Calculated properties

HSE06 run on Cu2U (Cmcm, No. 63) (remark: doubtful) finished: heat of formation = -0.01 eV per atom
WC run on ZnSc6S2 (P-62c, No. 190) (remark: doubtful: it includes the strain energy of another functional's geometry) finished: heat of formation = -0.90 eV per atom
r2SCAN run on SbGaCl6 (C2, No. 5) (remark: doubtful: it includes the strain energy of another functional's geometry) finished: heat of formation = -1.10 eV per atom
HSE06 run on scandium dioxide (Fm-3m, No. 225) finished: heat of formation = -2.41 eV per atom
PET-OMat-S (machine-learned potential) run on Mo3Te4 (R-3, No. 148) finished: heat of formation = -0.26 eV per atom
PET-MAD-S 1.6 (machine-learned potential) run on Pb2BaTe3 (P-3m1, No. 164) finished: heat of formation = -1.04 eV per atom
PBEsol run on KRb4I5 (Immm, No. 71) finished: heat of formation = -1.64 eV per atom
SevenNet-l3i5 (machine-learned potential) run on Cu4AgTa (F-43m, No. 216) finished: heat of formation = 0.07 eV per atom
r2SCAN run on InZn6O8 (Fm-3m, No. 225) finished: heat of formation = -1.30 eV per atom
SevenNet-l3i5 (machine-learned potential) run on Al4Ca4P4CN3 (I4mm, No. 107) finished: heat of formation = -0.48 eV per atom
SG4 run on AuAgSiSSe2 (P21, No. 4) (remark: doubtful: it includes the strain energy of another functional's geometry) finished: heat of formation = -0.21 eV per atom
PBEsol run on Ba4PBiSe (I4mm, No. 107) finished: heat of formation = -1.02 eV per atom